Simulation summary

An Al interstitial in zincblende gallium(III) phosphide (1×10²⁰ cm⁻³ of defects in the +1 charge state, neglecting phonon-carrier scattering) was studied in HSE06 (partly with r2SCAN force constants) + T-matrix and Boltzmann transport (remark: the same calculation in r2SCAN missed its lab check on dopants that give free carriers; the defect's scattering is probably a little low; may not be converged in the phonon mesh), where its lattice thermal conductivity at 200 K equals 51.7 W/(m K), its lattice thermal conductivity at 400 K equals 28.1 W/(m K) and its lattice thermal conductivity at 600 K equals 20.2 W/(m K).
Within r2SCAN+rVV10, the reaction O-Al(OMe)2* + H2O → O-Al(OH)(OMe)* + MeOH (co-reactant's ligand exchange; following O-H* + Al(OMe)3 → O-Al(OMe)2* + MeOH; the grafted Al is bonded to one O and two OH of the surface) on hydroxylated α-Al₂O₃(0001) slab carrying 15.3 bridging OH groups per square nanometre (1.37 nm² surface cell) (remark: not checked against measurements) is found to have an adsorption energy before reaction (negative if bound) of -0.76 eV, a reaction energy (from the separated reactants to the separated products) of 0.08 eV, a reaction energy (from the separated reactants to the separated products, at the best site found) of -0.04 eV, a reaction energy (from the separated reactants to the adsorbed products, before desorption) of -0.44 eV and a desorption energy of the gaseous product of 0.52 eV.
Within HSE06 on r2SCAN geometries, an O atom (bonded to 2 Ga and 1 Zn; 3.97 Å from the defect) at interstitial H (charge -1; as a hydroxyl; nearest metals Zn at 2.7 Å, Ga at 2.7 Å, Ga at 2.9 Å, In at 2.9 Å and Ga at 3.2 Å) in amorphous In-Ga-Zn oxide (In:Ga:Zn = 1:3:2) (remark: such values missed their lab check; a learned potential made the glass; metals trap two of the electrons, and in HSE06 such forms are almost never as stable as charge +1) is found to have a quadrupole coupling C_Q of ¹⁷O of 4.81 MHz.
Fe on the Ga site complexed with Si on the Ga site in hexagonal gallium(III) nitride (most favourable atomic arrangement for each defect charge) was studied in r²SCAN (remark: not checked against measurements), where its lowest principal value of the elastic dipole (positive if it expands the crystal) (charge 0) equals -4.9 eV, its middle principal value of the elastic dipole (positive if it expands the crystal) (charge 0) equals -3.6 eV and its highest principal value of the elastic dipole (positive if it expands the crystal) (charge 0) equals -1.7 eV.